Computed values

Compound, System, Theory, Remark, Result
aluminum nitride, "B substitutional on Al complexed with a Ca substitutional on Al, ground-state configuration in each charge state", r²SCAN, not checked against measurements, "lowest principal value of the elastic dipole tensor for q = +1, EF = E_VBM (positive = expansive) 3.1 eV; intermediate principal value of the force dipole tensor (elastic dipole, positive for dilation of the crystal) in the +1 charge state, EF at the valence band top 11.6 eV; P1 in the +1 charge state for EF = Ev (elastic dipole principal values ordered P1 ≥ P2 ≥ P3, positive for dilatation of the crystal) 17.1 eV"
α-aluminum oxide, "Ge substitutional on Al complexed with a Hf substitutional on Al, ground-state configuration in each charge state", DD-r2SCAN, not checked against measurements, "lowest principal value of the elastic dipole tensor for q = -2, EF = E_VBM (positive = expansive) 17.9 eV; intermediate principal value of the force dipole tensor (elastic dipole, positive for dilation of the crystal) in the -2 charge state, EF at the valence band top 65.0 eV; P1 in the -2 charge state for EF = Ev (elastic dipole principal values ordered P1 ≥ P2 ≥ P3, positive for dilatation of the crystal) 65.0 eV"
beta-gallium(III) oxide, "Al substitutional on Ga complexed with a Mg substitutional on Ga, ground-state configuration in each charge state", DD-r2SCAN, the supercell may bias an open shell's anisotropy; not checked against measurements, lowest eigenvalue of the elastic dipole tensor in charge state 0 (positive for lattice expansion) -0.1 eV; intermediate eigenvalue of the elastic dipole tensor in charge state 0 (positive for lattice expansion) 1.3 eV; largest principal value of the elastic dipole tensor in charge state 0 (positive for lattice expansion) 1.9 eV
m-hafnia, "Al substitutional on Hf complexed with a Sn substitutional on Hf, ground-state configuration in each charge state", HSE, not checked against measurements, "lowest principal value of the elastic dipole tensor for q = -3, EF = E_VBM (positive = expansive) 2.0 eV; intermediate principal value of the force dipole tensor (elastic dipole, positive for dilation of the crystal) in the -3 charge state, EF at the valence band top 10.2 eV; P1 in the -3 charge state for EF = Ev (elastic dipole principal values ordered P1 ≥ P2 ≥ P3, positive for dilatation of the crystal) 27.7 eV"
silicon, "substitutional Zn atom complexed with a F interstitial defect, ground-state configuration in each charge state", HSE, -, "lowest principal value of the elastic dipole tensor for q = -1, EF = E_VBM (positive = expansive) 6.3 eV; intermediate principal value of the force dipole tensor (elastic dipole, positive for dilation of the crystal) in the -1 charge state, EF at the valence band top 6.9 eV; P1 in the -1 charge state for EF = Ev (elastic dipole principal values ordered P1 ≥ P2 ≥ P3, positive for dilatation of the crystal) 15.7 eV"